Calculated properties

Crystal  System  Theory  Result
diamond (C)  arsenic-vacancy pair (As_{C}–V_{C}), charge 0, spin 1/2, about C2h symmetry, nucleus: C with 3 C at 1.51 to 1.55 Å and 1 As at 1.99 Å, 2.74 Å from the atom with the most spin, mean of 2 alike  PBEsol on HSE06 geometries  A_iso(¹³C) -7.73 MHz; ¹³C anisotropic hyperfine parameter b (A∥ = a + 2b) -1.00 MHz; Voronoi atomic spin population ρ -0.006 electrons
4H-CSi  silicon-vacancy pair (Si_{C}–V_{C}), 4H polytype, charge -1, spin 1/2, on the quasi-cubic site of C and the quasi-cubic site of C, about C1 symmetry, nucleus: C with 4 Si at 1.87 to 1.96 Å, 4.64 Å from the atom with the most spin, mean of 2 alike  HSE06  A_iso(¹³C) 55.2 MHz; ¹³C anisotropic hyperfine parameter b (A∥ = a + 2b) 4.66 MHz; Voronoi atomic spin population ρ 0.062 electrons; s-projected spin magnetization within the atom's PAW sphere 0.008 electrons; l = 1 component of the spin population in the atom's PAW sphere 0.025 electrons